AlIn3N3Sb in P3m1, No. 156
functional: HSEsol
computed band gap: 0.0 eV

H4NiNBr3 in P63
functional: LAK
computed band gap: 2.1 eV

BiSc4Se3 in I4/mmm, No. 139
functional: PBEsol
computed band gap: 0.0 eV

ordered Zn0.5Cd0.5GePAs in C2, No. 5, +4.5% shear strain between [010] and [100]
functional: LDA
computed band gap: 0.2 eV

S in P42/mnm, No. 136, at 4 GPa
functional: vdW-DF-C09
computed band gap: 0.0 eV
experimental value: S (Fddd) at ambient pressure: band gap = 2.6 eV (300 K)

Ca4H6BrCl in C2/m, No. 12, +3% uniaxial strain along [010], other dimensions held
functional: HSE06
computed band gap: 2.7 eV

51R-SiC in R3m, No. 160, +2.4% uniaxial strain along [0001]
functional: r2SCAN
computed band gap: 2.3 eV
experimental value: unstrained SiC (6H, P63mc): band gap = 3.05 eV

ordered PtS1.6Se0.4 in P-3m1, No. 164
functional: sX-LDA
computed band gap: 0.6 eV

SnCuNi3Ca2Si in P3m1, No. 156
functional: HSE06
computed band gap: 0.0 eV

AlZr4N5 in R-3m, No. 166, on the lattice of Zr4CrN5
functional: HSE06
computed band gap: 0.0 eV

C10F8N2 in P21/c, No. 14
functional: HSE06+D3(BJ)
computed band gap: 4.0 eV

Ru11Si5 in Pm-3m, No. 221, on the lattice of Fe11Si5
functional: LDA
computed band gap: 0.0 eV